DFT results

formula, space group, functional, volume per atom [A^3/atom]
BaLa5Te6, C2/m, r2SCAN+rVV10, 34.9
HfTi2AlC, P4/mmm, DFT-r2SCAN, 15.5